Computed values

formula, space group, system, theory, remark, result
F on O's site in amorphous Ga-Zn oxide (Ga:Zn = 5:1), -, "mean over sites, Fermi level at the conduction band minimum, against ½F2 and ½O2", r2SCAN, a learned potential made the glass; not checked against measurements, energy required to form the defect in charge state +1 -0.17 eV; energy required to form the defect in charge state -1 0.48 eV
2H-CdS (P6₃mc) doped with Al at 6.25% of the Cd sites (1.2×10²¹ Al per cm³), -, "periodic impurity array (q = 0), undoped r2SCAN+rVV10 latt. params., w/o SOC", r2SCAN, the same calculation in HSE06 missed its lab check, "absorption-edge blueshift of the pristine host in the rigid-band approximation (RBA) at equivalent electron doping 1.576 eV; m*_opt (undoped host, rigid bands, same electron concentration) 0.508 mₑ; ħω_p (unscreened, undoped host in the RBA, equal electron density) 1.84 eV"
zircon-type hafnium silicate, -, "substitutional phosphorus impurity at the silicon site complexed with an oxygen vacancy, charge +1, atom: Hf with 7 O at 2.04 to 2.25 Å, 2.2 Å from the defect", r2SCAN, -, Hf Bader charge q (ground state) 2.69 e; defect-induced change in the Bader charge on hafnium -0.05 e
the product complex of the gas-phase reaction Si(CH3)2(N(CH3)2)2 + Si(OH)3(Si(OH)3) → Si(CH3)2(N(CH3)2)(Si(OH)3) + Si(OH)3(N(CH3)2), -, "singlet; second reactant: a molecular model of an oxygen vacancy, which is an Si-Si bond; surface modeled: silica", ωB97X-D3(BJ), -, "ΔS(298 K, 1 bar) relative to separated reactants -208.9 J/(mol K); N–H distance for the extra bond between the two reactants 1.74 Å; Mayer bond order (MBO) of the additional N–H bond linking the reactants 0.13; Σq_Hirshfeld (atoms of reactant 1) 0.12 e"
BN in the cubic F-43m structure with 3.12% of the B atoms replaced by Zn (2.7×10²¹ cm⁻³), -, "neutral dopants arranged periodically, fixed undoped r2SCAN cell, without spin-orbit interaction", r2SCAN, not checked against measurements, calculated undoped host band gap 4.990 eV
excess chlorine atom in a-Ta₇₅Si₂₅, -, "in one cell, at the highest saddle of the easiest endless path, with nearby atoms Ta 2.33, Ta 2.34, Ta 2.40, Ta 2.41, Ta 2.95 Å away, without zero-point energy", r2SCAN, not checked against measurements; for H in metallic glasses such barriers are mostly above the measured ones; a learned potential made the glass, activation energy Qp for permeation from gaseous Cl₂ on a per-atom basis 2.80 eV
a 3-atom Pt cluster on monolayer 1T-PtSe2, -, "lowest form found, unreacted with the surface", PBEsol, the same calculation in r2SCAN+rVV10 missed its lab check; rests on an intact structure that is metastable against reacting with the surface, "−E_form per atom of the adsorbed cluster, relative to isolated adatoms (positive = stable) 0.58 eV; E_(N−1) + E1 − EN (adsorbed clusters and isolated adatom) 1.11 eV; excess energy per atom relative to the bulk metal 2.16 eV"
rutile germanium dioxide, P4₂/mnm, "substitutional aluminum impurity at the germanium site complexed with an oxygen vacancy, most stable geometry for each charge state", DD-r2SCAN, not checked against measurements, "Ω_rel for q = +1 with EF at the valence-band maximum 1.2 Å^3; ΔV_rel (q = +1, EF = EC) 9.6 Å^3; strain derivative of the defect formation energy, dE_f/dε, for biaxial tension in the (001) plane, q = +1, EF at the VBM -12 meV/%; formation energy strain slope, uniaxial tension ∥ [100], q = +1, EF − E_VBM = 0 -3 meV/%"
alpha-alumina, -, "substitutional carbon impurity at the oxygen site complexed with a substitutional silicon impurity at the aluminum site, charge 0, spin 1/2, about C1 symmetry, nucleus: Al with 5 O at 1.86 to 2.04 Å and 1 C at 2.00 Å, 2.0 Å from the atom with the most spin", HSE06, -, ²⁷Al quadrupolar coupling constant -11.1 MHz; EFG asymmetry (Vxx − Vyy)/Vzz 0.28; net spin within the atom's Voronoi cell 0.024 electrons; s contribution to the site's PAW-sphere spin magnetisation 0.004 electrons; l = 1 component of the spin population in the atom's PAW sphere 0.007 electrons; Nd↑ − Nd↓ in the atom's PAW sphere 0.005 electrons
two-dimensional WS₂ monolayer, -, "one impact of a neutral 15 eV Ar atom, normal incidence, impact line 0.49 Å from a top S atom and 1.42 Å from a W atom 1.6 Å below the top, slab at 0 K", r2SCAN molecular dynamics, "not checked against measurements; one trajectory, not a mean", final number of broken substrate bonds 0.00
"pyridine adsorbed on Ge(111), with one Cl on each top Ge atom", -, "coverage 0.80 per nm², intact", r2SCAN+rVV10, -, "slab deformation energy 0.00 eV; adsorbate preparation energy 0.00 eV; interaction energy (E_int) of the distorted fragments, adsorbate and surface -0.31 eV; ΔEc,nl on adsorption (nonlocal dispersion term) -0.21 eV"
isolated Mn adatom at the A step of stepped Ru(0001) (square microfacet), -, -, r2SCAN+rVV10, this method missed its lab check on barriers; the slab's magnetism may be an artefact, "energy barrier for adatom hops across the upper terrace 0.129 eV; activation energy for adatom hopping along the foot of the step 0.475 eV; step-descent barrier by hopping, from the upper step edge 0.420 eV; EES (hopping), descent saddle relative to terrace saddle 0.520 eV"